| crystal | space group | functional | result |
|---|---|---|---|
| V3Pb | Cmcm, No. 63 | PET-OMAD-S (machine-learned potential) | formation enthalpy 0.17 eV per atom |
| CoNi2Sn | P4/mmm, No. 123 | vdW-DF-C09 | N(E) within ~0.2 eV of E_F 1.082 states/eV per atom; average Fermi velocity 1.630 10⁵ m/s; degree of spin polarisation around E_F -64.03 %; largest local magnetic moment (spin contribution) 0.740 μB |